r²SCAN predicts that neutral mercury on the cadmium site in CdHgSeTe in R3m, rhombohedral (supercell of 28 atoms) has a mean outward shift of the defect site's first shell of neighbours of 0.010 Å and a largest shift of a host atom of 0.017 Å.
PBEsol gives Cs2ZnSnTe2Se2 in C2 (remark: doubtful) an electron effective mass of 0.43 electron masses.
HSE06 predicts that the Fe3PtNi2(110) surface in P4/mmm, tetragonal (5.5-Å-thick slab) has a work function of 4.6 eV.
HSE06 predicts that the TiNbGe(101) surface in P4/nmm, tetragonal (9.7-Å-thick slab) has a calculated band gap of 0.0 eV.
PBEsol predicts that Nb2Mn3Ge in P63/mmc, hexagonal has a magnetic moment of 0.5 μB per atom.
vdW-DF-C09 gives the CaLa2P(11-20) surface in R-3m, rhombohedral (4.0-Å-thick slab) a work function of 1.4 eV.
PBEsol gives Co2Ni2InSb in P-6m2 (remark: not the ground state) an elastic constant C13 of 87.63 GPa, an elastic constant C33 of 318.5 GPa, an elastic constant C44 of 35.41 GPa, a largest spin moment on one atom of 1.096 μB, a Poisson's ratio (Hill average) of 0.365 and a longitudinal speed of sound in a polycrystal of 4.806 km/s.
EAM (force field) predicts that Zr8Au in I4/mmm has a bulk modulus of 95 GPa.
HSE06 predicts that Sb substituting for Se in BaSrSe2O6 in R-3 (1 in 8) has a calculated widest gap near the Fermi level of 3.152 eV, a calculated gap between filled and empty levels of 1.895 eV and a net spin moment of the cell of 1 μB.
When undoped ZnS (phase not stated) is measured, the band gap is 3.6 eV (300 K). DD-RSH-CAM gives substitutional silicon on the sulfur site (site 4 of 5) in zinc sulfide (ZnS) in Cm, monoclinic (1 in every 20 substituted) (remark: doubtful) a calculated widest gap near the Fermi level of 1.464 eV, a net spin moment of the cell of 0.500 μB and a largest spin moment on one atom of 0.119 μB.
PBEsol predicts that substitutional iron on the vanadium site in Cr3Si-type V3Au (1 in every 24 substituted) has a substitution energy of 0.3 eV.
r2SCAN+rVV10 gives a neutral barium vacancy defect (12-fold site) in Ba2Ta2O7 in Cmcm, orthorhombic (supercell of 44 atoms) a net spin moment of the cell of 2 μB and a largest spin moment on one atom of 0.132 μB.
r²SCAN predicts that the (100) surface of Ba2Ag in I4/mmm (12.2 Å film) has a mean distance to the nearest neighbour of 3.434 Å, a distance between the film's outermost nuclei of 10.36 Å and a shortest distance between two atoms of 3.370 Å.
rVV10 gives Sc2SnO2 in I4/mmm a volume of 17 Å³ per atom.
PBEsol predicts that substitutional nickel on the cobalt site (site 2 of 2) in MoCo6Al in P-6m2, hexagonal (1 in every 18 substituted) has a lattice constant a of 5.020 Å, a lattice constant c of 4.051 Å, a mean distance from the doped site to its 12 nearest neighbours of 2.504 Å and a change in volume per atom of 0.022 %.
HSE06 predicts that rhombohedral barium bismuthate has a calculated widest gap near the Fermi level of 1.024 eV and a calculated gap between filled and empty levels of 1.024 eV.
PBEsol gives I substituting for Se in Cs4KCuO2Se in P4/mmm (1 in 4) a substitution energy of 0.1 eV.
PBEsol gives the KZnSb(11-20) surface in P63/mmc, hexagonal (6.7-Å-thick slab) an electron affinity of 3.1 eV.
PBEsol gives the CsRbPdS2(010) surface in Imm2, orthorhombic (11.0-Å-thick slab) an ionization energy of 3.8 eV.
HSE06+D3 gives a two-dimensional crystal of SbS2 in C2/m, monoclinic (2L) an ionization energy of 5.2 eV.
HISS gives the Ag2SnTiS4(010) surface in Pmn21, orthorhombic (13.1-Å-thick slab) a calculated smallest direct gap of 2.161 eV.
r²SCAN gives the Hf6NiSe2(10-10) surface in P-62m, hexagonal (19.0-Å-thick slab) a surface energy of 1.3 J/m².
r²SCAN gives neutral manganese on the gold site (site 2 of 3) in MnAu7 in I4/mmm, tetragonal (Au-rich limit, 32-atom supercell) (remark: doubtful: it includes the strain energy of another functional's geometry) a formation energy of -0.1 eV.
HSE06 predicts that the Zr3Ti3Ge2Si(10-10) surface in P-62m, hexagonal (6.1-Å-thick slab) has a density of states within about 0.2 eV of the Fermi level of 0.848 states/eV per atom.
HSE06 gives a two-dimensional crystal of AlB2N3 in P63/mcm, hexagonal (3L) a calculated smallest direct gap of 4.580 eV.
PET-MAD-S 1.6 (machine-learned potential) predicts that Y6Ru5Ag in Immm (remark: without LO-TO splitting) has a highest zone-center phonon of 204 cm⁻¹.
rev-vdW-DF2 predicts that substitutional germanium on the aluminum site in CdAl2Te4 in P-42m, tetragonal (1 in every 8 substituted) (remark: doubtful) has a net spin moment of the cell of 0.192 μB and a largest spin moment on one atom of 0.023 μB.
Experimentally, BaTa2O6 (hexagonal, P6/mmm) has a density of 7.65 g/cm³ (experimental density). HSE06 gives barium metatantalate (BaTa2O6) in P-31m, trigonal a lattice constant a of 5.347 Å, a lattice constant c of 5.695 Å, a density of 7.010 g/cm³, a mean distance to the nearest neighbour of 2.068 Å and a mean distance from Ta to its 6 nearest neighbours of 1.986 Å.
HISS gives substitutional zirconium on the scandium site (6-fold site) in Sc2CoSiGe in C2/m, monoclinic (1 in every 12 substituted) a density of states within about 0.4 eV of the Fermi level of 0.376 states/eV per atom.
HSE03 gives a neutral molybdenum vacancy defect (site 1 of 2) in ordered TaW0.25Mo0.75 in Pmmm, orthorhombic (supercell of 32 atoms) a density of states within about 0.4 eV of the Fermi level of 0.744 states/eV per atom.
LDA predicts that substitutional lead on the tin site (11-fold site) in Pd2Sn in P-62m, hexagonal (doped with 16.7% lead) has a density of states within about 0.4 eV of the Fermi level of 0.307 states/eV per atom.
SCAN+rVV10 predicts that HfZn8 in I4/mmm, tetragonal has a calculated band gap of 0.0 eV.